PBEsol ΔSCF on HSE06 geometries gives an added Mg atom (bonded to 4 O at 1.93 to 2.02 Å; 4.1 Å into the amorphous InGaZnO4 from the interface) at Mg on Ga's site with added H (charge 0; 3.3 Å into the amorphous InGaZnO4 from the interface) in a stack of model 2 of an amorphous SiO2 film on amorphous InGaZnO4 (remark: atoms' shifts narrowly missed their lab check; one small model of the interface) a Mg 2p core level to amorphous InGaZnO4 VBM energy separation (calibrated to one measured peak) of 47.84 eV.

r²SCAN+rVV10//rev-vdW-DF2 predicts that Al(Me-amd)(C2H5)2* on Al-terminated NiAl(100) (Me-amd: N,N'-dimethylacetamidinate) (remark: the same calculation in rev-vdW-DF2 missed its lab check; a bond is so stretched that an adsorbate may be little more than its pieces) has an E_ads (negative if bound) of -3.54 eV and a ΔE_form (ref. Al(s), CH4(g), NH3(g), H2(g)) of 3.47 eV.

r²SCAN + T-matrix and Boltzmann transport predicts that Gd replacing In (Gd_In) in cubic In2O3 (indium site of C2 point symmetry, uncharged, [defect] = 1 × 10²⁶ m⁻³) (remark: this method missed its lab check) has a drop in κ_lat at T = 300 K of 5.6 % and a Δ(1/κ) at 300 K of 4.5 m K/kW.

harmonic transition-state theory on rev-vdW-DF2 gives the reaction SiH3N(CH3)2* → SiH2N(CH3)2* + H* on Si-terminated tetragonal WSi2(112) precovered with 14.5 Si per nm² (1.24 nm² cell) (remark: this method missed its lab check on clean surfaces' barriers; the search may have missed a lower arrangement of the layer; may be too fast, as any rise to the separated fragments isn't counted) a log10(kf/s⁻¹) at 200 °C of 5.5, a log10(kf/s⁻¹) at 300 °C of 6.8, a log10(kf/s⁻¹) at 400 °C of 7.6 and a log₁₀ of the surface reaction probability per collision from the gas phase at 300 °C of -2.0.